Simulation summary

Q: What does a hydrogen-like model (on r2SCAN's band mass) give for N on O's site in Bi2O2Te (space group I4/mmm) (remark: a hydrogen-like estimate)?
A: The depth of N's deepest level is 0.00 eV and the N's acceptor level above the valence-band top is 0.00 eV.